Simulation summary

Compound & System & Theory & Remark & ⁹¹Zr isotropic hyperfine coupling constant [MHz] \\
\hline
baddeleyite (zirconium dioxide) & Hf$_{\mathrm{Zr}}$–Ga$_{\mathrm{Zr}}$ center, charge 0, spin 1/2, about C1 symmetry, nucleus: Zr with 7 O at 2.03 to 2.28 Å, 2.28 Å from the atom with the most spin & HSE06 & a lower, rearranged state exists; the isotropic part is numerically unsure by about 3 MHz; the isotropic part lacks core polarization & 9.75 \\